Calculated properties

1. amorphous SiO2 with 4.1 OH per nm², reaction Mo(CO)6 → Mo(CO)5* + CO at a full inhibitor layer of butyl(dimethylamino)dimethylsilane (bound by SiMe2(nBu)(NMe2) + H* → SiC6H15* + C2H7N; 2.1 per nm²), less one molecule per cell,, 1.45 nm² cell, gas at 10 Pa: transition-state theory on optB88-vdW//r2SCAN+rVV10 (remark: not checked against measurements; one patch of a glass that a learned potential made; the slab has a lower form; with estimated vibrations) Arrhenius activation energy for reaction from the adsorbed state (250 °C) 1.29 eV, log10[k(250 °C)/s⁻¹] for the adsorbed precursor state reacting -0.2, base-10 logarithm of the reverse rate coefficient in s⁻¹ at 250 °C 8.0, Arrhenius activation energy for desorption of the gaseous product at 250 °C 0.20 eV, lg(k_des/s⁻¹) for gaseous product desorption, T = 250 °C 11.6, base-10 logarithm of the reactive sticking coefficient, 250 °C -10.3
2. a-Si3N4 with 4.3 NH2/nm² and 4.3 NH/nm², reaction N-H* + Zr(NMe2)4 → N-Zr(NMe2)3* + HNMe2 (Zr(NMe2)4 = tetrakis(dimethylamido)zirconium), 10 Pa gas pressure, 1.16 nm² cell: transition-state theory on ωB97M-V//r2SCAN+rVV10 (remark: r2SCAN+rVV10 missed its lab check on sticking probabilities; crowded by its periodic images; its edge-sharing tetrahedra may be unusually reactive; one patch of a glass that a learned potential made; the slab has a lower form) Arrhenius activation energy for reaction from the adsorbed state (250 °C) 0.25 eV, log10[k(250 °C)/s⁻¹] for the adsorbed precursor state reacting 8.0, base-10 logarithm of the reactive sticking coefficient, 250 °C -1.3
3. bare Ru(0001) slab, reaction Ru(tmm)(CO)3 → Ru(tmm)(CO)2* + CO* (Ru(tmm)(CO)3 = tricarbonyl(trimethylenemethane)ruthenium) at a full inhibitor layer of pentanenitrile (bound by BuCN → C5H8N* + ½ H2; 2.5 per nm²), 10 Pa gas pressure, 1.57 nm² cell: transition-state theory on rev-vdW-DF2//r2SCAN+rVV10 (remark: not checked against measurements; from a constrained structure, not a true saddle; the inhibitors move aside, over an unknown barrier; the top may be a constrained point on the way into the layer; with estimated vibrations) Arrhenius activation energy for reaction from the adsorbed state (250 °C) 1.13 eV, log10[k(250 °C)/s⁻¹] for the adsorbed precursor state reacting 2.0, base-10 logarithm of the reverse rate coefficient in s⁻¹ at 250 °C 2.6, log10 of the gross forward rate per site in s⁻¹ at 250 °C, not corrected for the reverse reaction -6.7